Simulation summary

Compound	System	Theory	Ground-state q_Bader(As) [e]	Defect-induced change in the Bader charge on arsenic [e]
zinc-blende gallium arsenide	interstitial Ni atom, charge 0, atom: As with 1 Ni at 2.39 Å and 4 Ga at 2.44 to 2.52 Å, 2.4 Å from the defect	r2SCAN	-0.67	0.00